Calculated properties

formula, space group, case, theory, remark, result, measured
Ca2PtGe3, P6/mmm, -, EV93, -, mean density of states in a window of roughly ±0.4 eV centred on EF 0.259 states/eV per atom, -
rhombohedral CuLaO3, -, "Ta_Cu, site fraction 1/8", r2SCAN+SOC, -, mean density of states in a window of roughly ±0.4 eV centred on EF 0.254 states/eV per atom, -
W4VSi3, I4/mcm, -, HSE12s, -, mean density of states in a window of roughly ±0.4 eV centred on EF 0.407 states/eV per atom, -
Mo2P3, P-6m2, "V_P× (4-fold site), 35-site supercell", r2SCAN, -, mean density of states in a window of roughly ±0.4 eV centred on EF 0.297 states/eV per atom, -
ZnAuSc, P-62m, -, PET-MAD-S 1.6 (machine-learned potential), -, Voigt–Reuss–Hill shear modulus 41.03 GPa; VRH Young's modulus 108.3 GPa; second-order elastic constant C11 163.1 GPa; second-order elastic constant C12 75.20 GPa; second-order elastic constant C13 83.17 GPa; second-order elastic constant C33 110.5 GPa, -
Tl3NbS4, I-43m, "Hg substituting for Tl, 8.33% Hg", PBEsol, -, total magnetic moment per cell 1 Bohr magnetons; max. atomic spin moment ms 0.281 Bohr magnetons, -
V2PtS6, -, "W_V in a sheet, site fraction 1/6", optB86b-vdW, -, workfunction 5.37 eV, -
GaIn2P2As, Cm, "Hg_In (next to 1 As and 3 P), site fraction 1/12", PBEsol, -, energy of substitution 1.17 eV, -
YLiB4H16, P-42m, -, HSE06+D3(BJ), -, calculated maximum gap around the Fermi energy 6.924 eV; calculated HOMO-LUMO energy gap ΔEHL 6.924 eV, -
Ge3Te4, R-3m, -, LDA, -, second-order elastic constant C44 11.08 GPa; ν (Hill average) 0.360, -
ordered PbS0.4Te0.6, C2/m, "As_Te (site 1 of 2), site fraction 1/9", vdW-DF2, doubtful: it includes the strain energy of another functional's geometry, energy of substitution 1.57 eV, -
Ni2CoRu, P-6m2, "(11-20)-oriented surface, thickness t = 6.4 Å", PBEsol, -, mean density of states in a window of roughly ±0.2 eV centred on EF 1.519 states/eV per atom; spin polarization P close to the Fermi level -43.27 %; max. atomic spin moment ms 1.916 Bohr magnetons, -
SiAsS, P-1, -, r2SCAN+D3(BJ), -, average volume per atom 23.1 Å³ per atom, -
Cd3MgS2Se2, R3m, "(11-20)-oriented surface, thickness t = 8.4 Å", AM05, -, valence band maximum below the vacuum level 5.76 eV, -
ZnCu2Sr2O2S2, I4/mmm, -, vdW-DF-cx, -, E_f -1.72 eV per atom, -
Al2Ta2Hf, P4/mbm, "(100)-oriented surface, thickness t = 10.7 Å", r2SCAN+SOC, -, mean density of states in a window of roughly ±0.2 eV centred on EF 0.825 states/eV per atom, -
rhombohedral SnCdO3, -, "Nb_Sn, site fraction 1/8", HSE06, -, calculated maximum gap around the Fermi energy 2.756 eV; calculated HOMO-LUMO energy gap ΔEHL 0.000 eV, "undoped SnCdO3 (ilmenite, R-3): band gap 3.07 eV"
Ti2LaBaO6, P4/mmm, "Y_Ba, site fraction 1/4", PBEsol, -, energy of substitution 0.98 eV, -
MoW2, Cmcm, -, LDA, -, mean density of states in a window of roughly ±0.2 eV centred on EF 0.494 states/eV per atom, -
Fr2NaAlCl6, Fm-3m, "(110) surface, 10.9 Å film", PBEsol, -, conduction band minimum below the vacuum level 2.79 eV, -
GaCoB2O6, R-3, "Cd_Ga, site fraction 1/4", LMBJ, -, total magnetic moment per cell 7 Bohr magnetons; max. atomic spin moment ms 1.932 Bohr magnetons, -
TiTa2Ba3O9, P-3m1, "N_O (next to 2 Ta), site fraction 1/27", r2SCAN, -, length of lattice vector a 5.751 Å; unit cell dimension c 7.048 Å; avg. dopant–NN distance (2 neighbors) 1.980 Å; volume change per atom 0.044 %, -
Ni9PdHf2, P4/mmm, "V_Ni× (site 3 of 4), 48-site supercell", PBEsol, -, mean density of states in a window of roughly ±0.4 eV centred on EF 1.110 states/eV per atom; spin polarization P close to the Fermi level -9.93 %; total magnetic moment per cell 2.654 Bohr magnetons; max. atomic spin moment ms 0.232 Bohr magnetons, -
GeSc2Te4, I-4m2, -, PET-OMat-S (machine-learned potential), -, average volume per atom 29.5 Å³ per atom, -